DFT results

Fd-3m Si(100)/Cmcm Gd3NbO7(010) stack / r²SCAN+rVV10 with HSE06 band edges (remark: 4f levels left out) / VBM of the film relative to the substrate: 2.96 eV / CBM of the film relative to the substrate: -0.184 eV
I-4 InPS4(100) on P42/mnm SnO2(101) / r²SCAN+rVV10 with HSE06 band edges / VBM of the film relative to the substrate: 1.29 eV / CBM of the film relative to the substrate: 1.90 eV
P2_1/c Ca3WO6(001)/Fd-3m Si(110) stack / r²SCAN+rVV10 with HSE06 band edges / VBM of the film relative to the substrate: -3.47 eV / CBM of the film relative to the substrate: 0.0362 eV
I-42d CdSiAs2(110) on P4/nmm LaSF(001) / r²SCAN+rVV10 with HSE06 band edges / VBM of the film relative to the substrate: 2.10 eV / CBM of the film relative to the substrate: 1.20 eV
P-3m1 CaO2H2(0001)/R-3 ScCl3(0001) stack / r²SCAN+rVV10 with HSE06 band edges / VBM of the film relative to the substrate: 2.90 eV / CBM of the film relative to the substrate: 3.89 eV
Fm-3m NaCl(100)/I-42d CuInSe2(110) stack / r²SCAN+rVV10 with HSE06 band edges / VBM of the film relative to the substrate: -3.37 eV / CBM of the film relative to the substrate: 2.57 eV
Fm-3m NaF(100)/Fm-3m Tl2PtCl6(100) stack / r²SCAN+rVV10 with HSE06 band edges / VBM of the film relative to the substrate: -1.42 eV / CBM of the film relative to the substrate: 4.86 eV
R-3c InF3(01-12)/P-3m1 Ba5Ta4O15(0001) stack / r²SCAN+rVV10 with HSE06 band edges / VBM of the film relative to the substrate: -5.04 eV / CBM of the film relative to the substrate: -2.95 eV
Fm-3m Na2S(111)/Fm-3m Na2Te(111) stack / r²SCAN+rVV10 with HSE06 band edges / VBM of the film relative to the substrate: -0.610 eV / CBM of the film relative to the substrate: 0.256 eV
P2_1/c Ca3WO6(10-1)/F-43m CdTe(110) stack / r²SCAN+rVV10 with HSE06 band edges / VBM of the film relative to the substrate: -2.61 eV / CBM of the film relative to the substrate: 0.714 eV
Fm-3m LiF(100)/I4/mcm KN3(001) stack, lattice match 2 / r²SCAN+rVV10 with HSE06 band edges / VBM of the film relative to the substrate: -2.28 eV / CBM of the film relative to the substrate: 4.05 eV
P63mc CdS(11-20) on I-42d CuInS2(101) / r²SCAN+rVV10 with HSE06 band edges / VBM of the film relative to the substrate: -0.900 eV / CBM of the film relative to the substrate: 0.103 eV; vs experimental value: the interface of CdS with CuInS2 (chalcopyrite): valence band offset 0.6 eV (in size, XPS)
Fm-3m RbF(100)/I-42d CuInSe2(110) stack / r²SCAN+rVV10 with HSE06 band edges / VBM of the film relative to the substrate: -3.41 eV / CBM of the film relative to the substrate: 3.59 eV
P63mc GaN(11-20) on I41/amd TiO2(101), fit 2 / r²SCAN+rVV10 with HSE06 band edges / VBM of the film relative to the substrate: 2.08 eV / CBM of the film relative to the substrate: 1.68 eV; vs experimental value: the interface of GaN with TiO2: valence band offset 0.09 eV (GaN's edge is the higher, oxidised Ti film, XPS), conduction band offset 0.34 eV (GaN's edge is the higher, oxidised Ti film, XPS)
C2/m In2Ge2O7(110)/P6_3/mmc MoS2(0001) stack / r²SCAN+rVV10 with HSE06 band edges / VBM of the film relative to the substrate: -3.18 eV / CBM of the film relative to the substrate: -0.749 eV
F-43m GaN(110)/P4_12_12 TeO2(101) stack / r²SCAN+rVV10 with HSE06 band edges / VBM of the film relative to the substrate: 0.990 eV / CBM of the film relative to the substrate: -0.132 eV
P4_2/mnm SnO2(100)/I4mm Pb2ZrTiO6(100) [perovskite (110)] stack / r²SCAN+rVV10 with HSE06 band edges / VBM of the film relative to the substrate: -0.887 eV
Pm-3m BaSnO3(110) on Cmc21 Sr2Nb2O7(010) / r²SCAN+rVV10 with HSE06 band edges / VBM of the film relative to the substrate: 0.0147 eV / CBM of the film relative to the substrate: -1.45 eV
F-43m BeTe(110)/C2 BaTi2O5(10-1) stack / r²SCAN+rVV10 with HSE06 band edges / VBM of the film relative to the substrate: 3.11 eV / CBM of the film relative to the substrate: 1.92 eV
F-43m ZnS(100)/I4_1/a SrZnF4(001) stack / r²SCAN+rVV10 with HSE06 band edges / VBM of the film relative to the substrate: 4.67 eV / CBM of the film relative to the substrate: 0.421 eV
Fm-3m NaF(100)/Pn-3m SiC2N4(100) stack, lattice match 2 / r²SCAN+rVV10 with HSE06 band edges / VBM of the film relative to the substrate: 0.977 eV / CBM of the film relative to the substrate: 4.25 eV
Pm-3m BaSnO3(100)/I4/mmm Sr4As2O(001) stack / r²SCAN+rVV10 with HSE06 band edges / VBM of the film relative to the substrate: -3.02 eV / CBM of the film relative to the substrate: -2.18 eV
F-43m CdSe(110) on Imma MgB7(011) / r²SCAN+rVV10 with HSE06 band edges / VBM of the film relative to the substrate: -1.14 eV / CBM of the film relative to the substrate: -1.91 eV
Pnma PbBr2(101)/P-3m1 Pd3P2S8(0001) stack / r²SCAN+rVV10 with HSE06 band edges / VBM of the film relative to the substrate: -0.186 eV / CBM of the film relative to the substrate: 0.803 eV
P6_3mc BeO(0001)A/P6_3/mmc MoS2(0001) stack / r²SCAN+rVV10 with HSE06 band edges / VBM of the film relative to the substrate: -1.86 eV / CBM of the film relative to the substrate: 6.29 eV
Fm-3m NaCl(100)/I-42d MgSiAs2(001) stack / r²SCAN+rVV10 with HSE06 band edges / VBM of the film relative to the substrate: -2.65 eV / CBM of the film relative to the substrate: 2.28 eV
Fm-3m Mg2Si(110)/Pbam Bi2Al4O9(010) stack / r²SCAN+rVV10 with HSE06 band edges / VBM of the film relative to the substrate: 3.24 eV / CBM of the film relative to the substrate: -0.0782 eV
P63mc CdS(10-10) on Fd-3m ZnAl2S4(111), fit 2 / r²SCAN+rVV10 with HSE06 band edges / VBM of the film relative to the substrate: 0.331 eV / CBM of the film relative to the substrate: -0.890 eV
Fm-3m KH(100)/P4mm PbTiO3(100) stack / r²SCAN+rVV10 with HSE06 band edges / VBM of the film relative to the substrate: -0.411 eV / CBM of the film relative to the substrate: 1.24 eV
Fm-3m CaF2(110)/P4_2/mnm MgF2(110) stack, lattice match 2 / r²SCAN+rVV10 with HSE06 band edges / VBM of the film relative to the substrate: 0.495 eV / CBM of the film relative to the substrate: 0.356 eV
Fm-3m BaF2(110)/P2/c InNbO4(110) stack / r²SCAN+rVV10 with HSE06 band edges / VBM of the film relative to the substrate: -1.97 eV / CBM of the film relative to the substrate: 2.00 eV
Fm-3m CaF2(110)/Pnma GdScO3(100) stack / r²SCAN+rVV10 with HSE06 band edges (remark: 4f levels left out) / VBM of the film relative to the substrate: -3.24 eV / CBM of the film relative to the substrate: -0.0285 eV